crystal  space group  system  method  theoretical electronic band gap [eV]
rhombohedral GePbCSn  R3m, rhombohedral  -  GGA-PBE  0.00
Bi2Sb2Te3Se3  -  sheet  r2SCAN+D3(BJ)  0.66
orthorhombic tantalum vanadium oxide TaVO4  Cmmm, orthorhombic  -  PW91  0.00
monoclinic In4N2PAs  Pm, monoclinic  -  GGA-PBEsol  0.00